Computed values

| compound | symmetry | case | theory | calculated band gap Eg [eV] |
|---|---|---|---|---|
| monoclinic SiGe5N8 | Pm | - | HSE06 | 3.8 |
| Al3B5As8 | Pm | at 2 GPa | rev-vdW-DF2 | 0.0 |